Calculated properties

InGaSb2 in Cm, no. 8, (100) biaxial strain, ε = +1.2% | DFT (PBEsol) | maximum first-shell bond length around indium: 2.838 Å | out-of-plane strain ε⊥ for the (100) orientation: -0.701 %
Au3InSb in P2/m, no. 10, uniaxial strain ε = -1.5% along [001] | DFT (PBEsol) | maximum first-shell bond length around indium: 3.497 Å | mean strain normal to the load axis: 0.595 %
In6Ga2Te7S in Amm2, no. 38, under an applied pressure of 2 GPa | r2SCAN meta-GGA | maximum first-shell bond length around indium: 3.567 Å | relative change in volume ΔV/V0: -6.997 %
InAu3O2 in Pmma, no. 51, uniaxial strain ε = +2.25% along [001] | r2SCAN meta-GGA | maximum first-shell bond length around indium: 2.388 Å | mean strain normal to the load axis: -0.908 %
PdNi6AgIn4 in Pmm2, +2.25% biaxial strain in the (001) plane | DFT (PBE) | maximum first-shell bond length around indium: 3.060 Å | out-of-plane strain ε⊥ for the (001) orientation: -1.881 %
In2GaAlO6 in Cm, +1.2% uniaxial strain along [100] | DFT (PBE) | maximum first-shell bond length around indium: 2.309 Å | mean strain normal to the load axis: -0.384 %
InAl7N8 in Cm, no. 8, uniaxial strain ε = +1.6% along [100] | DFT (PBEsol) | maximum first-shell bond length around indium: 2.146 Å | mean strain normal to the load axis: -0.365 %
In3SbS2Se4 in Cm, no. 8, uniaxial strain ε = +1.5% along [100] | PBE+D3(BJ) | maximum first-shell bond length around indium: 3.071 Å | mean strain normal to the load axis: -0.378 %
InCu3O2 in P2, -1.2% uniaxial strain along [100] | DFT (PBE) | maximum first-shell bond length around indium: 2.562 Å | mean strain normal to the load axis: 0.583 %
Cu6InBi in Pmm2, no. 25 | DFT (PBE) | maximum first-shell bond length around indium: 2.907 Å
In6P5As in Pm, no. 6, (001) biaxial strain, ε = +2% | DFT (PBEsol) | maximum first-shell bond length around indium: 2.640 Å | out-of-plane strain ε⊥ for the (001) orientation: -1.184 %
In2Ga3AlN6 in Pm, no. 6, (001) biaxial strain, ε = +1.5% | DFT (PBE) | maximum first-shell bond length around indium: 2.194 Å | out-of-plane strain ε⊥ for the (001) orientation: -0.684 %
La2Al3In in Pmm2, -1% biaxial strain in the (001) plane | DFT (PBEsol) | maximum first-shell bond length around indium: 2.780 Å | out-of-plane strain ε⊥ for the (001) orientation: 0.549 %
InNbO4 in Cmmm | DFT (PBEsol) | maximum first-shell bond length around indium: 2.225 Å
In5GaP2Sb4 in Cm, no. 8, (001) biaxial strain, ε = -1% | DFT (PBE) | maximum first-shell bond length around indium: 2.872 Å | out-of-plane strain ε⊥ for the (001) orientation: 0.621 %
Sr2InSbN4 in C2/m, no. 12, (001) biaxial strain, ε = -0.75% | DFT (PBE) | maximum first-shell bond length around indium: 2.407 Å | out-of-plane strain ε⊥ for the (001) orientation: 0.581 %
InAlPSb in Pmm2, no. 25, under an applied pressure of 1.5 GPa | DFT (PBEsol) | maximum first-shell bond length around indium: 3.225 Å | relative change in volume ΔV/V0: -2.119 %
Sc2InN3 in Immm, no. 71, uniaxial strain ε = -1.2% along [100] | DFT (PBE) | maximum first-shell bond length around indium: 2.341 Å | mean strain normal to the load axis: 0.258 %
InS in C2/m, no. 12, (001) biaxial strain, ε = -1% | PBE+D3(BJ) | maximum first-shell bond length around indium: 2.762 Å | out-of-plane strain ε⊥ for the (001) orientation: 2.339 %
InGaPSb in Pmm2, no. 25, (001) biaxial strain, ε = -2.4% | DFT (PBE) | maximum first-shell bond length around indium: 2.787 Å | out-of-plane strain ε⊥ for the (001) orientation: 2.211 %
ScIn4GaN6 in C2/m, -0.8% biaxial strain in the (001) plane | DFT (PBEsol) | maximum first-shell bond length around indium: 2.350 Å | out-of-plane strain ε⊥ for the (001) orientation: 0.793 %
Ca2In2O5 in Ima2, no. 46, (001) biaxial strain, ε = -1% | DFT (PBE) | maximum first-shell bond length around indium: 2.265 Å | out-of-plane strain ε⊥ for the (001) orientation: 0.688 %
In3AlSb2As2 in C2, no. 5, (100) biaxial strain, ε = -0.8% | r2SCAN meta-GGA | maximum first-shell bond length around indium: 2.822 Å | out-of-plane strain ε⊥ for the (100) orientation: 0.836 %
In3GaTe2Se2 in F222, -0.75% biaxial strain in the (010) plane | DFT (PBE) | maximum first-shell bond length around indium: 3.524 Å | out-of-plane strain ε⊥ for the (010) orientation: 0.496 %